Calculations on a surface Ru atom (bonded to 9 Ru, and to N of the adsorbate; 0.9 Å below the adsorbate-free surface's top heavy atom) beside intact adsorbed NO on 0.25 ML O(hcp)/Ru(0001)-(2×2) (adsorption density 0.99 nm⁻²) with r²SCAN on r²SCAN+rVV10 geometries yield a Bader charge of Ru (ground state) of 0.27 e and a Bader charge of Ru (with the core hole, counting its charge) of -0.04 e.
With r²SCAN on r²SCAN+rVV10 geometries, we obtain for a surface Ru atom (bonded to 6 Al and 4 Ru, and to C of the adsorbate; 0.1 Å above the adsorbate-free surface's top heavy atom; Ru-Al 2.54 to 2.64 Å, Ru-Ru 2.92 to 3.11 Å, Ru-adsorbate C 2.29 Å) beside reacted W(CO)6 (split into C4O4W (on Al and Ru) and 2 × CO (on Ru)) on bare RuAl(110) (coverage 1.00 per nm²) (remark: other products may be lower) a Bader charge of Ru (ground state) of -1.60 e and a Bader charge of Ru (with the core hole, counting its charge) of -1.45 e.